Computed values

LaAuAl₆ (P4/mmm), gold-197 Mössbauer spectra
functional: r2SCAN
Au Mössbauer ΔEQ: 1.23 mm/s
Vzz(Au): 11.6 ×10²¹ V/m²
EFG asymmetry (Au): 0.00

FeAu₂InO₆ (C2/c)
functional: r2SCAN with spin–orbit coupling
orbital moment μL of Fe with magnetisation parallel to [4 0 1̄]: 0.026 μ_B
Fe orbital magnetic moment (spin quantization axis along [0.19 0 1]): 0.020 μ_B

LaY2Bi2 (P4/mbm)
functional: r2SCAN+rVV10
Vzz(Bi): -13.7 ×10²¹ V/m²
EFG asymmetry (Bi): 0.66
unsigned quadrupole coupling constant (QCC) of Bi: 139 MHz
frequency of the uppermost Bi NQR line: 22.4 MHz

Cd₂(SO₄)(OH)₂ (C2/c), Cd-site vanadium
functional: r2SCAN with HSE06 band edges
triple donor level (3+/2+) above Ev: 0.05 eV
triple donor level (3+/2+) below Ec: 4.52 eV